HSE06 + spin-orbit coupling predicts that holes in RhNbSi (Pnma) has a thermopower S with 1e+18 carriers/cm³ at room temperature of 9 μV/K, a thermopower S with 1e+19 carriers/cm³ at room temperature of 9 μV/K, a thermopower S with 1e+20 carriers/cm³ at room temperature of 10 μV/K and a thermopower S with 1e+21 carriers/cm³ at room temperature of 9 μV/K.
r2SCAN gives anti-rutile Ti₂N a coefficient of thermal expansion (CTE) in the a direction at room temperature of 5.6 10⁻⁶/K, a thermal expansion coefficient along the b axis at room temperature of 5.6 10⁻⁶/K and an αc(300 K) of 6.0 10⁻⁶/K.
r2SCAN+U predicts that Mn₂ZnF₆ (P4₂/mnm) (remark: without LO-TO splitting) has a highest-frequency Γ mode without LO–TO splitting of 491 cm-1.
r2SCAN predicts that CuYS₂ (P2₁2₁2₁) has a centre of the most intense infrared absorption band of 197 cm-1, an integrated intensity of the strongest infrared absorption band of 527 km/mol, a total infrared intensity of 1817 km/mol and a highest polar LO phonon frequency of 364 cm-1.